The Ru solute atom at the (110) surface of molybdenum [Im-3m] (Ru adsorbed on the terrace of unreconstructed stepped (5 4 -1), with 11.5 Å terraces and step edges parallel to [1-11], one adatom every 8.1 Å along the step direction) was studied in r2SCAN+rVV10 on rescaled PBEsol geometries, where its magnetic moment of Ru equals 0.0 μB. Within BEEF-vdW on rev-vdW-DF2 geometries, an ordered monolayer of the phosphonic acid C18H39O3P (R-PO(OH)2 → RPO3H* + H*, R = octadecyl, H* on a surface anion) on HfO2(-111) (monoclinic, clean surface) (2.29 molecules/nm², 1 per cell) (remark: not checked against measurements; protons moved, so the layer isn't quite the equation's product) is found to have a reaction energy per molecule (from the uncoated surface and the gas, negative if favourable) of -4.11 eV. Within transition-state theory on r2SCAN+rVV10, the etch step *WOF3 + *F → WOF4(g) (the W is an adatom, and takes F from the terrace) on W(110) with a terrace F coverage of 3.5 nm⁻² (surface unit cell of 1.13 nm²) (remark: not checked against measurements; a higher saddle may lie on the way; the products lie above the transition state) is found to have a log10 of the rate constant of crossing the barrier in s⁻¹ (25 °C) of -3.8, a log10 of the rate constant of crossing the barrier in s⁻¹ (250 °C) of 3.2 and a log10 of the rate constant of crossing the barrier in s⁻¹ (600 °C) of 6.8. An O atom (bonded to 2 Ga and 1 Zn at 1.84 to 1.97 Å) in a-InGaZnO4 model prepared by cooling at 3 K/ps (quenched sample no. 5, free of defects) was studied in r2SCAN with semicore states (remark: such values missed their lab check; a learned potential made the glass), where its quadrupole coupling C_Q of ¹⁷O equals -4.98 MHz.